| crystal | space group | system | functional | remark | defect level (0/-1) above E$_{v}$ with +2% biaxial strain in the (001) plane, in the energetically preferred orientation [eV] |
|---|---|---|---|---|---|
| zinc-blende gallium arsenide | No. 216 | substitutional Ti on the Ga site ($\mathrm{Ti_{Ga}}$), minimum-energy configuration at every charge state | HSE06 | a charge isn't stable at this strain | 1.018 |